Computed values

When Ca2Sn (Pnma) is calculated with r2SCAN meta-GGA, the mean atoms-in-molecules (AIM) charge on Ca is 1.32 e and the mean atoms-in-molecules (AIM) charge on Sn is -2.65 e.

We ran r2SCAN+U on tetragonal K3MnO4 (potassium manganate(V)) (I-42m, No. 121) and found that its mean atoms-in-molecules (AIM) charge on K is 0.85 e, its mean atoms-in-molecules (AIM) charge on Mn is 1.95 e and its mean atoms-in-molecules (AIM) charge on O is -1.13 e.

We ran r2SCAN meta-GGA on orthorhombic ZrCuSi (Pnma, No. 62) and found that its mean atoms-in-molecules (AIM) charge on Zr is 1.49 e, its mean atoms-in-molecules (AIM) charge on Cu is -0.54 e and its mean atoms-in-molecules (AIM) charge on Si is -0.95 e.

We ran r2SCAN meta-GGA on monoclinic SrHfGeO5 (C2/c, No. 15) and found that its mean atoms-in-molecules (AIM) charge on Sr is 1.66 e, its mean atoms-in-molecules (AIM) charge on Hf is 2.74 e, its mean atoms-in-molecules (AIM) charge on Ge is 2.46 e and its mean atoms-in-molecules (AIM) charge on O is -1.37 e.

We ran r2SCAN meta-GGA on TlGeF5 (C2/c) and found that its mean atoms-in-molecules (AIM) charge on Tl is 0.94 e, its mean atoms-in-molecules (AIM) charge on Ge is 2.80 e and its mean atoms-in-molecules (AIM) charge on F is -0.75 e.

When trigonal TlNiRhCl6 (P312, No. 149) is calculated with r2SCAN+U+rVV10, the mean atoms-in-molecules (AIM) charge on Tl is 0.80 e, the mean atoms-in-molecules (AIM) charge on Ni is 1.17 e, the mean atoms-in-molecules (AIM) charge on Rh is 1.03 e and the mean atoms-in-molecules (AIM) charge on Cl is -0.50 e.

When hexagonal PmZn3P3 (P6_3/mmc, No. 194) is calculated with r2SCAN meta-GGA, the mean atoms-in-molecules (AIM) charge on Pm is 1.72 e, the mean atoms-in-molecules (AIM) charge on Zn is 0.66 e and the mean atoms-in-molecules (AIM) charge on P is -1.24 e.

When K3Sr2SbO6 (C2/m) is calculated with r2SCAN meta-GGA, the mean atoms-in-molecules (AIM) charge on K is 0.81 e, the mean atoms-in-molecules (AIM) charge on Sr is 1.57 e, the mean atoms-in-molecules (AIM) charge on Sb is 2.91 e and the mean atoms-in-molecules (AIM) charge on O is -1.42 e.

When tetragonal SrLaFeO4 (I4mm, No. 107) is calculated with r2SCAN+U, the mean atoms-in-molecules (AIM) charge on Sr is 1.58 e, the mean atoms-in-molecules (AIM) charge on La is 2.11 e, the mean atoms-in-molecules (AIM) charge on Fe is 1.87 e and the mean atoms-in-molecules (AIM) charge on O is -1.39 e.

We ran r2SCAN meta-GGA on rhombohedral La2ZnSnO6 (R-3, No. 148) and found that its mean atoms-in-molecules (AIM) charge on La is 2.15 e, its mean atoms-in-molecules (AIM) charge on Zn is 1.38 e, its mean atoms-in-molecules (AIM) charge on Sn is 2.52 e and its mean atoms-in-molecules (AIM) charge on O is -1.37 e.

We ran r2SCAN+U on monoclinic K5Ce2(SO4)6·H2O (Cc, No. 9) and found that its mean atoms-in-molecules (AIM) charge on K is 0.90 e, its mean atoms-in-molecules (AIM) charge on Ce is 2.51 e, its mean atoms-in-molecules (AIM) charge on H is 0.61 e, its mean atoms-in-molecules (AIM) charge on S is 4.08 e and its mean atoms-in-molecules (AIM) charge on O is -1.41 e.

When tetragonal KLi2AsO4 (I-42m, No. 121) is calculated with r2SCAN meta-GGA, the mean atoms-in-molecules (AIM) charge on K is 0.83 e, the mean atoms-in-molecules (AIM) charge on Li is 0.91 e, the mean atoms-in-molecules (AIM) charge on As is 2.78 e and the mean atoms-in-molecules (AIM) charge on O is -1.36 e.